a-In-Ga-O (cation ratio In:Ga = 2:1), O atom (bonded to 2 In and 2 Ga; 3.66 Å from the defect) at an O vacancy holding one H (charge +1; as H on metal; the missing O was bonded to 3 In and 1 Ga; nearest metals In at 2.1 Å, Ga at 2.1 Å, In at 2.4 Å, In at 2.6 Å and In at 3.3 Å)
functional: LAK on r²SCAN geometries
remark: such values missed their lab check; a learned potential made the glass
C_Q(¹⁷O): -1.88 MHz

diamond cubic Si, pair made of an O interstitial and a substitutional S dopant, charge +1, spin 1/2, about C1 symmetry, nucleus: Si with 4 Si at 2.35 to 2.36 Å, 5.75 Å from the atom with the most spin
functional: HSE06 hybrid DFT
Voronoi atomic spin population ρ: 0.019 electrons
l = 0 projected spin population in the atom's PAW sphere: 0.003 electrons
net p-electron spin within the atom's projector augmented-wave sphere: 0.006 electrons

all-amorphous Al2O3-on-InGa3Zn2O8 stack, model's 19 Ga atoms bonded to four O in the amorphous InGa3Zn2O8 in a stack
functional: PBEsol on HSE06 geometries
remark: atoms' shifts narrowly missed their lab check; one small model of the interface
mean initial-state Ga 2p binding energy shift relative to the average in the amorphous InGa3Zn2O8 interior: 0.05 eV
min ΔEB(Ga 2p, initial state) relative to the amorphous InGa3Zn2O8 interior mean: -0.47 eV
highest initial-state Ga 2p binding energy shift with respect to the average inside the a-InGa3Zn2O8: 0.54 eV

cubic TiC (space group Fm-3m), Mn incorporated on the Ti sublattice
functional: RPBE on r²SCAN geometries
remark: not checked against measurements
defect formation energy of dissolved Mn, chemical potentials fixed by bulk Mn and bulk Ti: 2.42 eV

an isolated pair of neutral F and Mn atoms, lowest electronic state found, spin-unrestricted
functional: scalar-relativistic LDA
remark: unlike r2SCAN's
number of unpaired electrons (nα − nβ) at r = 0.4 Å: 2
number of unpaired electrons (nα − nβ) at r = 0.6 Å: 0.00
number of unpaired electrons (nα − nβ) at r = 0.7 Å: 0.00
number of unpaired electrons (nα − nβ) at r = 1 Å: 0.00
number of unpaired electrons (nα − nβ) at r = 1.5 Å: 4

gaseous SiCl2(PH3), name: dichloro(phosphine)silicon
functional: B2GP-PLYP-D3(BJ)//ωB97X-D3(BJ)
remark: not checked against measurements
vertical IE: 8.51 eV
adiabatic ionisation potential (AIP): 7.73 eV
AEA (anion consists of loosely bound fragments): 0.96 eV
vertical detachment energy (VDE) of the anion as a loosely bound fragment complex: 1.54 eV

the gas-phase addition MoO2Br2 + BH3 → MoH(O)(BH2O)Br2
functional: transition-state theory with Eckart tunneling on r²SCAN-D4//ωB97X-D3(BJ)
remark: not checked against measurements; in ωB97M-V at 300 °C it's limited by collisions, so only an upper bound; overstated, as the saddle lies below the reactants; may be far slower at low pressure
log10 k at 100 °C (high-pressure limit, k in cm³ molecule⁻¹ s⁻¹): -9.2
log10 k at 200 °C (high-pressure limit, k in cm³ molecule⁻¹ s⁻¹): -9.2
log10 k at 300 °C (high-pressure limit, k in cm³ molecule⁻¹ s⁻¹): -9.2
log10 k at 400 °C (high-pressure limit, k in cm³ molecule⁻¹ s⁻¹): -9.3

Si–C bond-breaking reaction of Si(OH)F2-CH2SiH3 (a cluster modeling SiC or SiCO) with HF2⁻ in water, 3 further explicit waters, etchant at 1 mol/L, associative path
functional: r²SCAN-D4/SMD//B3LYP-D4
remark: this method missed its lab check; the change with temperature is unreliable; B3LYP-D4 and ωB97M-V disagree, so the saddle may be misplaced
log10(k_Eyring/s⁻¹) per bond at 80 °C with 1 mol/L etchant: -2.6

the gas-phase dissociation WFCl3 → WFCl2 + Cl
functional: ωB97M-V//ωB97X-D3(BJ)
remark: not checked against measurements
bond dissociation energy at 0 K: 3.78 eV

a-SiO2 (4.1 OH/nm²), reaction O-H* + Hf(MeCp)2Me(OMe) → O-Hf(MeCp)2Me* + MeOH (Hf(MeCp)2Me(OMe) = methoxo(methyl)bis(methylcyclopentadienyl)hafnium) at a full inhibitor layer of (dimethylamino)trimethylsilane (bound by SiMe3(NMe2) + H* → SiC3H9* + C2H7N; 2.8 per nm²), 1.45 nm² cell
functional: HSE06-D3(BJ)//r²SCAN+rVV10
remark: not checked against measurements; one patch of a glass that a learned potential made; the slab has a lower form
overall reaction energy, separated reactants to separated products: 1.58 eV

the gas-phase dissociative electron attachment e⁻ + Ir(SiH3)(CO)3 → Ir(CO)3⁻ + SiH3
functional: B2GP-PLYP-D3(BJ)//ωB97X-D3(BJ)
remark: not checked against measurements
0 K thermochemical threshold energy: 0.46 eV

gas-phase dissociative electron attachment e⁻ + Mo(acac)2 → Mo(acac)⁻ + acac, acac: acetylacetonato
functional: ωB97M-V//ωB97X-D3(BJ)
remark: not checked against measurements; a ground state's spin is unsure; spin-contaminated
0 K thermochemical threshold energy: 4.78 eV